* polar orthorhombic (Pca21) HfO2 with Ca on 6.25% of the cation sites and compensating vacancies on 3.12% of the O sites, (001) film at 0% biaxial strain, one quasi-random Hf30Ca2O62 cell, uniform polarization reversal through the tetragonal structure: DFT-LDA (remark: not checked against measurements; the tetragonal structure is distorted) switching barrier 56.6 meV per formula unit, energy of the reversed state relative to the start, with the dopants left in place 38.9 meV per formula unit, spontaneous polarization (half the charge switched along c) 47.1 μC/cm²
* Pca2₁ ZrO2 with 6.25% Ce on the cation sites, uniform switching with polar-spacer interchange, (111) film, ε_biax = +1%, one quasirandom Zr30Ce2O64 cell: GGA-PBEsol (remark: not checked against measurements) switching barrier 27.6 meV per formula unit, energy of the reversed state relative to the start, with the dopants left in place 0.0 meV per formula unit, spontaneous polarization (half the charge switched along c) 49.1 μC/cm²
* gallium-doped wurtzite ZnO (4.17% of the cation sites) with 2.08% compensating cation vacancies, zero stress, one Zn45Ga2O48 SQS supercell, coherent switching path through the planar layered-hexagonal structure: HSE06 on r²SCAN+rVV10 geometries (remark: not checked against measurements) switching barrier 115.9 meV per formula unit
* Pca2₁ Hf0.5Zr0.5O2 with 6.25% Sn on the cation sites, film orientation (111), biaxial strain +2%, one Hf15Zr15Sn2O64 SQS, switching path: uniform, via Pbcm, oxygen through the cation planes: GGA-PBEsol (remark: not checked against measurements) switching barrier 171.6 meV per formula unit, energy of the reversed state relative to the start, with the dopants left in place 4.0 meV per formula unit, spontaneous polarization (half the charge switched along c) 73.4 μC/cm²
* w-ZnO:Ca with Ca at 8.33% of cation sites, ε = 0% (biaxial), (0001) film, Zn44Ca4O48 SQS supercell, collective wurtzite-to-wurtzite inversion via the layered-hexagonal geometry: HSE06 on r²SCAN+rVV10 geometries (remark: not checked against measurements) switching barrier 252.2 meV per formula unit
* wurtzite AlN alloyed with Ga and Y at 8.33% and 8.33% of the cation sites, respectively, zero stress, one Al40Ga4Y4N48 SQS supercell, coherent switching path through the planar layered-hexagonal structure: HSE06 on r²SCAN+rVV10 geometries (remark: not checked against measurements) switching barrier 242.9 meV per formula unit
* polar orthorhombic Hf0.75Zr0.25O2 (space group 29) with cation-site La at 12.5% and compensating O vacancies on 3.12% of the O sublattice, cell relaxed to zero stress, single Hf21Zr7La4O62 SQS, all units switched together through Pbcm, oxygen penetrating the cation planes: r²SCAN+rVV10 (remark: not checked against measurements; includes an atom's hop to another site) switching barrier 162.7 meV per formula unit, energy of the reversed state relative to the start, with the dopants left in place 29.1 meV per formula unit, spontaneous polarization (half the charge switched along c) 68.3 μC/cm²
* polar orthorhombic HfO2 (space group 29) with cation-site Be at 3.12% and compensating O vacancies on 1.56% of the O sublattice, film orientation (111), biaxial strain 0%, one Hf31BeO63 SQS, switching path: uniform, via Pbcm, oxygen through the cation planes: r²SCAN+rVV10 (remark: not checked against measurements) switching barrier 175.5 meV per formula unit, energy of the reversed state relative to the start, with the dopants left in place 14.2 meV per formula unit, spontaneous polarization (half the charge switched along c) 70.2 μC/cm², spontaneous polarization (normal to the film) 41.1 μC/cm²
* polar orthorhombic ZrO2 (space group 29) with cation-site Ba at 6.25% and compensating O vacancies on 3.12% of the O sublattice, film orientation (111), biaxial strain +2%, one Zr30Ba2O62 SQS, switching path: uniform, via Pbcm, oxygen through the cation planes: GGA-PBEsol (remark: not checked against measurements; the polar phase is strongly distorted) switching barrier 134.4 meV per formula unit, energy of the reversed state relative to the start, with the dopants left in place 8.2 meV per formula unit, spontaneous polarization (half the charge switched along c) 75.3 μC/cm²
* Al–Ti co-doped polar o-phase Hf0.5Zr0.5O2 (Pca2_1) with Al on 6.25% and Ti on 3.12% of cation sites, compensated by vacancies on 1.56% of O sites, cell relaxed to zero stress, single Zr15Hf14Al2TiO63 SQS, all units switched together through Pbcm, oxygen penetrating the cation planes: r²SCAN+rVV10 (remark: not checked against measurements) switching barrier 140.0 meV per formula unit, energy of the reversed state relative to the start, with the dopants left in place 10.6 meV per formula unit, spontaneous polarization (half the charge switched along c) 75.2 μC/cm²
* Pca2₁ ZrO2 with 6.25% Sn on the cation sites, uniform switching with polar-spacer interchange, (111) film, ε_biax = +2%, one quasirandom Zr30Sn2O64 cell: r²SCAN (remark: not checked against measurements; another path to the same state is lower) switching barrier 34.8 meV per formula unit
* polar Pca2₁ phase of Hf0.5Zr0.5O2 with 6.25 cat.% Y and H on 3.12% of anion sites, unstressed, one Hf15Zr15Y2O62H2 SQS, +P to −P along the lowest unconstrained path located, 32 f.u. switched: GGA-PBEsol (remark: not checked against measurements) switching barrier 45.5 meV per formula unit
* HfO2 (polar orthorhombic, No. 29) doped with Al and Ta on 6.25% and 6.25% of the cation sites respectively, (001) film, εxx = εyy = 0%, single SQS cell (Hf28Al2Ta2O64), lowest unconstrained switching pathway found, 32 f.u. switched: HSE06 on r²SCAN+rVV10 geometries (remark: not checked against measurements) switching barrier 38.5 meV per formula unit
* polar orthorhombic (Pca21) ZrO2 with Y on 12.5% of the cation sites and W on 6.25% of the cation sites, stress-free, one quasi-random Zr26Y4W2O64 cell, lowest unconstrained path found for polarization reversal in 32 formula units: DFT-LDA (remark: not checked against measurements; the path passes a structure below both polar states) switching barrier 18.6 meV per formula unit
* Hf0.5Zr0.5O2 (polar orthorhombic, No. 29) doped with La and Ta on 6.25% and 6.25% of the cation sites respectively, (001)-oriented film at 0% epitaxial strain, biaxial, one Hf14Zr14La2Ta2O64 special quasirandom structure, uniform switching through the t-phase: r²SCAN (remark: not checked against measurements; probably an upper bound) switching barrier 41.7 meV per formula unit
* Pca2₁ HfO2 with 6.25% Sn on the cation sites, uniform switching with polar-spacer interchange, (001) film, ε_biax = -2%, one quasirandom Hf30Sn2O64 cell: HSE06 on r²SCAN+rVV10 geometries (remark: not checked against measurements) switching barrier 81.1 meV per formula unit